DFT results

formula, space group, case, method, remark, result
IrNi4, I4/m, -, DFT (PBEsol), -, unit cell dimension a 5.609 Å; cell length c 3.539 Å; crystallographic density Dx 12.74 g/cc; average nearest-neighbor distance 2.500 Å; shortest nearest-neighbor distance 2.500 Å
LaCrF6 (001) surface, Fm-3m, 4.2 Å slab, PBEsol+U, -, specific surface energy 0.69 J m⁻²
Cu3Ge, Pm-3m, -, r2SCAN+SOC, doubtful: it includes the strain energy of another functional's geometry, heat of formation 0.04 eV/atom
Sc6Al2O, Fm-3m, -, SCAN+rVV10, -, electronic DOS in a window of about ±0.4 eV centered on the Fermi energy 0.963 states/eV per atom
LaNi2SbN (100) surface, Cmcm, 7.5 Å slab, HSE06 hybrid DFT, -, electronic DOS in a window of about ±0.2 eV centered on the Fermi energy 0.428 states/eV per atom
orthorhombic PtSi, Pnma, "Al substituting for Pt (Al_Pt), 1 of 16 replaced", HSE06 hybrid DFT, doubtful, electronic DOS in a window of about ±0.4 eV centered on the Fermi energy 0.194 states/eV per atom
K2PdF3Cl, Amm2, "neutral Cl vacancy, 28-atom cell", r2SCAN meta-GGA, -, cell spin magnetic moment 1 μB; highest spin moment of any atom 0.670 μB
SbGaTe3, P21/m, "ultrathin sheet, 2-layer slab", rVV10, -, IP 4.90 eV
Nb3WC4 (11-20) surface, R-3m, 4.7 Å slab, HSE12, doubtful: it includes the strain energy of another functional's geometry, specific surface energy 3.28 J m⁻²
TaMo2Si6 (001) surface, C2/m, 9.0 Å slab, MACE-MPA-0 (machine-learned potential), -, specific surface energy 2.40 J m⁻²
KGaSe2, C2/c, -, r2SCAN meta-GGA, -, mean atomic volume 30.3 A^3/atom
Cs4HClBr2, P2/m, "I substituting for Cl (I_Cl), 1 of 4 replaced", r2SCAN meta-GGA, -, substitution energy 0.95 eV
RuRh3Al4, Pmmm, "neutral vacancy on the Ru sublattice (V_Ru), supercell of 32 atoms", PBEsol+DMFT, -, maximum PM-phase persistent d-shell moment 0.062 μB; highest instantaneous on-site magnetic moment of the d electrons 1.364 μB
GaAl7Sb8, Pmm2, -, DFT (PBEsol), -, mean atomic volume 29.3 A^3/atom
Sr2NiGe2, C2/m, "neutral vacancy on the Ni sublattice (V_Ni), relative to the pure elements, supercell of 30 atoms", DFT-LDA, doubtful: it includes the strain energy of another functional's geometry, defect formation enthalpy ΔHf 1.08 eV
Y5AuSe4, I4/m, "La substituting for Y (next to 2 Au and 4 Se), 1 in 20", vdW-DF2, -, electronic DOS in a window of about ±0.4 eV centered on the Fermi energy 0.565 states/eV per atom
Sr2YSbO6 (11-20) surface, R-3, 8.8 Å slab, HSE06 hybrid DFT, -, theoretical bandgap 3.97 eV
Hf3RhCu2, -, "film, in (110) orientation,, parent-cubic {110} orientation, thickness of about 9 Å, with replacement of the outermost copper by nickel", vdW-DF3-opt1, -, work function φ 4.18 eV
Mo2CoB2, -, "(100) film, about 11 Å thick, with Rh for the outermost Co", mBEEF, -, electronic DOS in a window of about ±0.2 eV centered on the Fermi energy 0.657 states/eV per atom
Zr8PdPt7Sn2Ge2Si4, Cm, -, r2SCAN0, -, theoretical bandgap 2.19 eV
VMoFe2, P4/mmm, -, DFT (PBEsol), -, unit cell dimension a 2.746 Å; cell length c 6.374 Å; crystallographic density Dx 8.931 g/cc; average nearest-neighbor distance 2.450 Å; shortest nearest-neighbor distance 2.383 Å
Hf2ZrCo3 (110) surface, P4/mmm, 8.8 Å slab, r2SCAN meta-GGA, -, electronic DOS in a window of about ±0.2 eV centered on the Fermi energy 0.639 states/eV per atom; spin polarisation in the vicinity of the Fermi level 11.96 %
Mg2Cd3Se5, I-4m2, "Bi substituting for Se (site 1 of 3), 1 in 25", r2SCAN meta-GGA, -, unit cell dimension a 4.293 Å; cell length c 30.51 Å; mean dopant-site bond length (CN = 4) 2.843 Å; relative change in mean atomic volume 1.184 %
Y2ZrP3 (100) surface, I4/mmm, 7.7 Å slab, DFT-LDA, -, electronic DOS in a window of about ±0.2 eV centered on the Fermi energy 0.365 states/eV per atom